YRh4Ga2Al (R-3m) | r2SCAN | C11: 276 GPa | C12: 137 GPa | C13: 123 GPa | C33: 157 GPa | C44: 68.0 GPa | C14: -8.2 GPa
CuV4Se8 (F-43m) | r2SCAN | C11: 96.6 GPa | C12: 50.5 GPa | C44: 20.8 GPa
SrRuIrAs2 (I-4m2) | r2SCAN | C11: 202 GPa | C12: 79.1 GPa | C13: 56.7 GPa | C33: 102 GPa | C44: 15.1 GPa | C66: 94.9 GPa
Sr7Re4O19 (C2/m) | r2SCAN | C46: 2.6 GPa